Computed values

wurtzite GaN [P63mc], Mo on Ga's site, net spin 0 μB at charge +3 and 1 μB at charge +2
functional: DD-r2SCAN
generalized coordinate change ΔQ, charge states +3/+2: 1.25 amu^½ Å
max. atomic displacement, +3/+2: 0.07 Å